DFT results

1. Pd3S2 (space group C2/c): r²SCAN permittivity at 633 nm (ε1) -4.0, permittivity at 633 nm (ε2) 15
2. Sc2ZrC2 (space group R-3m): r²SCAN permittivity at 633 nm (ε1) 5.3, permittivity at 633 nm (ε2) 7.6
3. PtIn2Bi2Se2 (space group C2/m): r2SCAN+rVV10 permittivity at 633 nm (ε1) 9.4, permittivity at 633 nm (ε2) 18
4. Sc4GaGeN (space group Cmcm): r²SCAN permittivity at 633 nm (ε1) 1.2, permittivity at 633 nm (ε2) 15
5. Ru2HfAl (space group P4/mmm): r²SCAN permittivity at 633 nm (ε1) 13, permittivity at 633 nm (ε2) 12
6. V2W2Cr (space group C2/m): r²SCAN permittivity at 633 nm (ε1) 0.42, permittivity at 633 nm (ε2) 29
7. Ni2SiP (space group Pmmn): r²SCAN permittivity at 633 nm (ε1) -3.6, permittivity at 633 nm (ε2) 14
8. MgHf2C (space group P6_3/mmc): r²SCAN permittivity at 633 nm (ε1) -1.7, permittivity at 633 nm (ε2) 13
9. Ba2RhGa2 (space group C2/m): r²SCAN permittivity at 633 nm (ε1) -3.9, permittivity at 633 nm (ε2) 15
10. Hf2Cu3Ga (space group Fmmm): r²SCAN permittivity at 633 nm (ε1) -4.2, permittivity at 633 nm (ε2) 17
11. Hf2PdPt3 (space group Pmc21): r²SCAN permittivity at 633 nm (ε1) 2.1, permittivity at 633 nm (ε2) 24
12. Y5CS5 (space group C2/m): r²SCAN permittivity at 633 nm (ε1) 6.3, permittivity at 633 nm (ε2) 2.4